DFT results

Y$_2$TeS in No. 194; DFT-HSE06; density of states within about 0.2 eV of the Fermi level: 0.207 states/eV per atom; shear modulus (Hill average): 47.03 GPa; Young's modulus (Hill average): 118.2 GPa; elastic constant C11: 123.2 GPa; elastic constant C12: 48.71 GPa; elastic constant C13: 62.02 GPa
Nb$_2$W$_2$C$_3$ in No. 160; DFT-HSE06; density of states within about 0.2 eV of the Fermi level: 0.342 states/eV per atom